{"formula": "Bi₃As₅Te₆", "sg": "Pm, no. 6", "xc": "DFT (r2SCAN)", "unit-cell parameter a [Å]": 7.222, "b-axis length [Å]": 4.184, "c-axis length [Å]": 14.36, "volumetric mass density [g/cc]": 6.887, "mean NN distance [Å]": 2.779, "angle β between the conventional lattice vectors a and c [degrees]": 100.9}
{"formula": "Hf₂ZrMo₃N₆ (hafnium zirconium molybdenum nitride)", "sg": "P-62m, no. 189", "xc": "MS-B86bl", "mean density of states in a window of roughly ±0.4 eV centred on EF [states/eV per atom]": 0.273}
{"formula": "Ba2AgSbO6", "sg": "I4/m", "case": "+2.4% uniaxial strain along [001], other dimensions held", "xc": "BLYP+D3(BJ)", "theoretical smallest valence-to-conduction band gap at the same k-point [eV]": 0.982}
{"formula": "Mn₂Ga₂S₅ (manganese gallium sulfide)", "sg": "P-3m1, no. 164", "case": "AFM stacking of FM (11-20) layers", "xc": "r²SCAN+rVV10", "volumetric mass density [g/cc]": 3.818, "mean NN distance [Å]": 2.341, "expt.": "Mn2Ga2S5 (trigonal, P-3m1): density = 3.73 g/cm³"}